orthorhombic AgF2 (space group Pbcn), (010) facet, thickness t = 15.9 Å
functional: AM05
remark: doubtful: it includes the strain energy of another functional's geometry
surface energy: 0.75 J m⁻²

tetragonal TaAs (space group I41md)
functional: hybrid DFT (HSE06)
calculated energy gap between occupied and unoccupied states: 0.017 eV

orthorhombic CuCoNiO4 (space group Imma), Cl-for-O substitution (next to 1 Co, 1 Cu and 2 Ni), 1 out of 16
functional: DFT (r2SCAN)
remark: doubtful: the reference from which the result counts may be unsound
energy of substitution: 1.63 eV

rhombohedral AgInSeTe (space group R3m), S-for-Te substitution, 1 out of 7
functional: hybrid DFT (HSE06)
average DOS within approximately ±0.4 eV of the Fermi level: 0.163 states/eV per atom

tetragonal LiSr2RuO6 (space group I4/m), (100) facet, thickness t = 8.2 Å
functional: DFT (LDA)
remark: doubtful: the cells may differ in a second way, such as a distortion that only some of them made, so their differences needn't come from the stated change
work function φ: 5.80 eV

akimotoite (MgSiO3) (space group R-3), Mn-for-Si substitution, 1 out of 8
functional: DFT (r2SCAN)
total magnetic moment per cell: 3 μ_B
highest spin moment of any atom: 2.615 μ_B

rhombohedral Hf2Mo3Cr (space group R-3m), neutral Cr on the Mo site, periodic cell with 24 atoms
functional: TASK
average DOS within approximately ±0.4 eV of the Fermi level: 0.553 states/eV per atom

MgPdGa (space group P-6m2), neutral Mg-on-Ga antisite, 36-atom cell, from the pure elements
functional: DFT (r2SCAN)
defect formation enthalpy ΔHf: 0.31 eV